Calculations on YMgAl4 (F-43m) (on the lattice of CaMgAl4) with DFT (PBEsol) yield a theoretical energy band gap of 0.0 eV. Calculations on Cr2CuN (Pmmn) with HSE12 yield a theoretical energy band gap of 0.0 eV. With hybrid DFT (HSE06), we obtain for orthorhombic-II hafnia (-3% (001) biaxial strain) a theoretical energy band gap of 4.8 eV. In the lab, HfO2 (phase not stated) shows a band gap of 5.6 eV (approximate, gate dielectric). With HSE06@PBE, we obtain for monoclinic ordered Ge0.5Sn0.5O2 (C2) (under 7.5 GPa) a theoretical energy band gap of 3.2 eV. With DFT (r2SCAN), we obtain for graţianite (MnBi2S4) (ferromagnetic (001) planes stacked antiferromagnetically) a theoretical energy band gap of 1.2 eV. With hybrid DFT (HSE06), we obtain for orthorhombic TaNiGa (Cmcm) ((010) plane strained biaxially by -3%, remaining dimensions unchanged) a theoretical energy band gap of 0.0 eV. Calculations on TiPt2Al5 (I4/mmm) (+2.4% uniaxial strain along [100]) with MN12-L yield a theoretical energy band gap of 0.0 eV. Calculations on trigonal ordered Sn0.375Ge0.3125Si0.3125 (P3m1) (+1% (0001) biaxial strain) with hybrid DFT (HSE06) yield a theoretical energy band gap of 0.0 eV.